Simulation summary

At the r²SCAN molecular dynamics level, one impact of a neutral 4 eV Xe atom on bare Pt(111) surface (incident at 45° from the normal, on a line that passes 1.31 Å from Pt at the top and 1.61 Å from Pt at the top, slab at 0 K, at the moment of the greatest force on the projectile) (remark: one trajectory, not a mean) shows a force on the projectile of 4.0 eV/Å, a distance from the projectile to the nearest Pt atom of 2.47 Å, a depth of the projectile (below the host's highest atom, negative above it) of -1.98 Å and a kinetic energy of the projectile of 2.07 eV.